First-principles data

compound; symmetry; case; method; volume occupied by a single inserted Ag atom [Å³]; net cell magnetic moment change ΔM for one added Ag atom [μB]
Mg2Sn2As3P; C2; interstitial Ag; r2SCAN+rVV10; 22.4; 0.00